Calculated properties

Co2LaSrN2 in #115, on the lattice of SrLaRh2N2 / PET-OMat-S (machine-learned potential) / lowest optical-branch frequency at the BZ center (negative for an imaginary mode) 81.30 1/cm